formula; space group; system; method; remark; E_a of Al net-transport diffusivity (not tracer) at 300 °C, ∥ c [eV]; log10 of the mass-transport (non-tracer) diffusion coefficient of Al along the c axis in cm²/s at 100 °C; log10 of the mass-transport (non-tracer) diffusion coefficient of Al along the c axis in cm²/s at 300 °C; log10 of the mass-transport (non-tracer) diffusion coefficient of Al along the c axis in cm²/s at 400 °C
tantalum trialuminide; I4/mmm; D0_22 structure, 0.2 at.% excess Ta; PBEsol + transition-state theory with r2SCAN vibrations; "the same calculation in r2SCAN missed its lab check on diffusion in compounds; a lower path may exist"; 2.53; -36.1; -24.2; -20.8